First-principles data

Crystal, Method, Result
cubic TiC (100)/orthorhombic CaTiO3 (001) stack, r2SCAN+rVV10, shortest distance across the interface 1.42 angstrom; interface dipole Δ 0.746 eV
cubic CdSe (110) on cubic ScNiBi (110), r2SCAN+rVV10 with HSE06 band edges, valence band discontinuity ΔEv (positive if higher in CdSe) -1.87 eV; conduction band discontinuity ΔEc (positive if higher in CdSe) -0.683 eV